DFT results

dried amorphous SiO2, with strained, exposed Si and 1.4 free OH per nm², band of the bend of OH bonded to Si (mixed with the Si-O stretch of OH bonded to Si; one mode per cell) at the reacting site before the step O-H* + SiMe3(NMe2) → O-SiMe3* + HNMe2, 1.5 nm² cell
functional: r²SCAN+rVV10
remark: one small patch, and a learned potential made the glass
relative contribution of the named vibration to the band: 62 %